compound  space group  case  theory  remark  result
Hf₂Sn  I4/mmm, no. 139  +1.5% isotropic strain within the (001) plane  DFT-LDA  -  Fermi-surface average of v_F 3.310 10⁵ m/s
tetragonal CsO2  I4/mmm  -  r2SCAN meta-GGA  -  Fermi-surface average of v_F 0.929 10⁵ m/s
hcp Cd  -  P = 4.5 GPa  rSCAN  doubtful  Fermi-surface average of v_F 12.99 10⁵ m/s
InBi₂  P6/mmm, no. 191  -  DFT (PBEsol)  doubtful  Fermi-surface average of v_F 10.39 10⁵ m/s
AgW₃  Fm3̄m, no. 225  -  r2SCAN meta-GGA  doubtful  Fermi-surface average of v_F 2.585 10⁵ m/s
FeS  P6₃/mmc, no. 194  -  LAK  doubtful  Fermi-surface average of v_F 1.876 10⁵ m/s
tetragonal TiRh  -  +3% [001] uniaxial strain  r2SCAN meta-GGA  -  Fermi-surface average of v_F 3.728 10⁵ m/s; strain energy per atom 6.491 meV/atom; σ (uniaxial, tension positive) 5.452 GPa
Ag₂CuIn  P3m1, no. 156  P = 4 GPa  WC  -  Fermi-surface average of v_F 11.18 10⁵ m/s
ScPt2Zn  P4/mmm  -  DFT (PBEsol)  doubtful  Fermi-surface average of v_F 7.368 10⁵ m/s
Co3Al  P4/mmm  -  r2SCAN meta-GGA  doubtful  Fermi-surface average of v_F 4.872 10⁵ m/s
MgInSnAs  P4mm, no. 99  -  WC  doubtful  Fermi-surface average of v_F 7.215 10⁵ m/s
Ti₃Sn  Pm3̄m, no. 221  +1.6% biaxial strain in (001), no Poisson relaxation  HSE06 hybrid DFT  -  Fermi-surface average of v_F 2.248 10⁵ m/s; strain energy per atom 7.473 meV/atom; average in-plane normal stress (+ tensile, − compressive) 3.928 GPa